Computed values

Compound; Symmetry; System; Method; Remark; d_min(Pb–P), q = 0 [Å]; Pb dopant offset from the lattice site at q = 0 [Å]; d_min(Pb–P), q = -1 [Å]; Pb dopant offset from the lattice site at q = -1 [Å]
cubic ordered In0.25Al0.75P; P-43m; Pb dopant on an Al site (Pb_Al), atomically ordered alloy; r2SCAN; this charge state isn't settled; 2.68; 0.00; 2.74; 0.17